Calculations on Bi2TeS2 in P321, No. 150 (scheme: MBD-FI, parts: layers) with HSE06+TS yield an exfoliation energy in HSE06+TS of 12.1 meV/Å².

Calculations on Ge2As2Te5 in P-3m1 (scheme: MBD-FI, parts: layers) with HSE06+TS yield an exfoliation energy in HSE06+TS of 15.0 meV/Å².

With HSE06+TS (on r2SCAN+D4's structures), we obtain for Ta5O11Cl2 in Amm2, No. 38 (scheme: MBD-FI, parts: layers) an exfoliation energy in HSE06+TS of 12.8 meV/Å².

With HSE06+TS (on r2SCAN+rVV10's structures), we obtain for Bi2Cr5O18 in C2 (scheme: MBD-FI, parts: layers) an exfoliation energy in HSE06+TS of 19.1 meV/Å².

Calculations on diarsenic tritelluride (As2Te3) in P-31c, No. 163 (scheme: MBD-FI, parts: layers) with HSE06+TS (on r2SCAN+rVV10's structures) yield an exfoliation energy in HSE06+TS of 14.8 meV/Å².

Calculations on GeSeS in C2/c (scheme: MBD-FI, parts: layers) with HSE06+TS (on r2SCAN+D4's structures) yield an exfoliation energy in HSE06+TS of 14.0 meV/Å².